First-principles data

We ran diffusion Monte Carlo on cohesion (with LDA's fixed nodes, against r2SCAN) on B6As (Pmna) and found that its DMC correction to the cohesive energy is -0.13 eV/atom.